4H-carborundum in P6_3mc, #186, Ru_{Si} center, h configuration on the Si sublattice, M(q = +1) = 1 μ_B, M(q = 0) = 0 μ_B by HISS -> mass-weighted displacement ΔQ between the charge states (+1/0) 0.52 amu^½ Å, largest displacement of an atom between the charge states (+1/0) 0.04 Å
one Pd dopant at a first-layer Rh lattice site of the Rh(110) slab by rev-vdW-DF2 -> height of Pd above the clean surface's top atoms 0.11 Å, displacement of Pd from the lattice site 0.11 Å, distance from Pd to the nearest Rh 2.69 Å, Bader charge of Pd -0.11 e, largest displacement of a host atom 0.03 Å
near-interface O interstitial in the o-HfO2(100)/a-SiO2 stack, 5.6 Å into the orthorhombic HfO2 from interface 2, bonded to 3 Hf + 1 O at charge 0, bonded to 3 Hf at charge -2 by HSE06 (remark: one site in one model; a metastable level; this method missed its lab check) -> vertical level above valence band of orthorhombic HfO2 (charge -1 to -2) 3.73 eV, relaxation energy after the vertical transition (charge -1 to -2) 1.91 eV, vertical level above valence band of orthorhombic HfO2 (charge -2 to -1) 0.43 eV, relaxation energy after the vertical transition (charge -2 to -1) 1.40 eV, mass-weighted displacement ΔQ between the charge states (-1/-2) 3.5 amu^½ Å
amorphous indium zinc oxide with an atomic In:Zn ratio of 2:1, O atom (neighbours In at 2.07 Å (which has 5 O), In at 2.14 Å (6 O), In at 2.20 Å (6 O)), pristine, quenched model 5, 1 eV broadening, energies calibrated against the measured ZnO peak by r²SCAN with half a core hole (remark: such values missed their lab check; a learned potential made the glass) -> onset of the O K-edge absorption (where the cross-section reaches 0.25 Mb) 530.77 eV, centroid of the O K-edge absorption (over 528 to 548 eV) 538.17 eV, peak energy of the O K-edge absorption (1st of 3 peaks) 533.6 eV, peak energy of the O K-edge absorption (2nd of 3 peaks) 538.3 eV, peak energy of the O K-edge absorption (3rd of 3 peaks) 544.0 eV
amorphous InGaZnO4, O atom (bonded to 1 In and 2 Ga; to 2 In and 2 Ga without the defect; 3.36 Å from the defect) at an O vacancy holding one H (charge -1; as H on metal; the missing O was bonded to 3 In and 1 Zn; nearest metals In at 1.7 Å, Zn at 1.7 Å, In at 2.1 Å, In at 2.5 Å and Ga at 3.6 Å) by HSE06 on r²SCAN geometries (remark: such values missed their lab check; a learned potential made the glass; it may ionize in a larger cell; metals trap two of the electrons, and in HSE06 such forms are almost never as stable as charge +1) -> quadrupole coupling C_Q of ¹⁷O -3.51 MHz
an N dangling bond (backed by two Si and one Ga) with added F near the interface of Si3N4 on the polar faces of GaN, 1.1 Å into the amorphous Si3N4 from interface 1, the Ga face, (0001), of GaN against Si3N4 by HSE06 (remark: one site in one model; the site was built around H, so may be tight; a lower structure may be missing; the passivant doesn't stay bonded at the defect; the defect moves or rebonds away from this site; not checked against measurements) -> binding energy (positive if bound) relative to a free F atom (charge -1 before and after) 2.09 eV, binding energy (positive if bound) relative to a free F atom (Fermi level at mid-gap of GaN) 2.09 eV, binding energy (positive if bound) relative to a free F atom (Fermi level at the CBM of GaN) 3.64 eV
Si2N2O in Cmc21, Ni on Si's site, charge -2, spin 1, about C1 symmetry, nucleus: N with 2 Si at 1.65 Å and 1 Ni at 1.95 Å, 1.95 Å from the atom with the most spin, mean of 2 alike by HSE06 -> isotropic ¹⁴N hyperfine coupling a 11.3 MHz, axial ¹⁴N hyperfine coupling b (A∥ = a + 2b) 1.61 MHz, quadrupole coupling eQVzz/h of ¹⁴N -1.46 MHz, field-gradient asymmetry η 0.49, net spin on the atom (in its Voronoi cell) 0.056 electrons, net s spin on the atom (in its PAW sphere) 0.008 electrons
bare anatase-phase TiO2 (101) substrate, surface Ti atom (bonded to 5 O, and to O of the adsorbate; 0.8 Å below the adsorbate-free surface's top heavy atom) beside intact adsorbed CoCp(CO)2, adsorbed at an areal density of 0.86/nm² by HSE06 ΔSCF on r²SCAN+rVV10 geometries (remark: its lab check passed, but had no case like this; its calibration, in a metal, may not carry over; less sure, as electrons probably drifted into a level that the hole pulls down; less sure for a transition metal in a compound) -> core-level Ti 2p3/2 binding energy (from the vacuum level of the adsorbate-free surface, calibrated to one measured line) 463.44 eV